First-principles data

According to GGA-PBEsol, Ca₂ZnO₂ClBr (I4mm, No. 107) has a volume of 17.1 A^3/atom.
According to LDA, alpha-SnO (P4/nmm) has a lowest zone-centre optic mode frequency (negative when imaginary) of 122.1 cm^-1.
At the GGA-PBEsol level, Sr₂ZnAl₃ (Cm, No. 8) shows a lattice parameter a of 10.99 Å, a cell length b of 4.683 Å, a unit-cell parameter c of 7.784 Å, a density of 3.732 g/cm^3, an average distance from each atom to its closest neighbor of 2.882 Å and an angle between the a and c axes of the conventional cell of 134.4 deg.
At the GGA-PBEsol level, In₂SeMoO₈ (Cmmm, No. 65) shows a formation energy of -1.43 eV atom⁻¹.